First-principles data

According to the Bethe-Salpeter equation (on r2SCAN's bands, from G0W0's gap), Be2LiCsCl6 [P1] (gap: G0W0) has a calculated first bright exciton energy (based on the G0W0 gap) of 8.50 eV. According to the Bethe-Salpeter equation (on r2SCAN's bands, from G0W0's gap), cubic BaTiO3 [Pm-3m] (gap: G0W0) has a calculated first bright exciton energy (based on the G0W0 gap) of 3.30 eV. At the the Bethe-Salpeter equation (on r2SCAN's bands, from G0W0's gap) level, Cs3PO2S2 [Pnma] (gap: G0W0) shows a calculated first bright exciton energy (based on the G0W0 gap) of 4.54 eV. At the the Bethe-Salpeter equation (on r2SCAN's bands, from G0W0's gap) level, VSbO4 [Cc] (gap: G0W0) shows a calculated first bright exciton energy (based on the G0W0 gap) of 2.78 eV. According to the Bethe-Salpeter equation (on r2SCAN's bands, from G0W0's gap), BeOHF [Pmn2_1] (gap: G0W0) has a calculated first bright exciton energy (based on the G0W0 gap) of 9.16 eV. According to the Bethe-Salpeter equation (on r2SCAN's bands, from G0W0's gap), Sr(PF6)Cl [P4/nmm] (gap: G0W0) has a calculated first bright exciton energy (based on the G0W0 gap) of 9.05 eV. At the the Bethe-Salpeter equation (on r2SCAN's bands, from G0W0's gap) level, W3Y2O12 [C2/c] (gap: G0W0) shows a calculated first bright exciton energy (based on the G0W0 gap) of 4.86 eV. According to the Bethe-Salpeter equation (on r2SCAN's bands, from G0W0's gap), ZnS2O4 [C2/c] (gap: G0W0) has a calculated first bright exciton energy (based on the G0W0 gap) of 3.16 eV.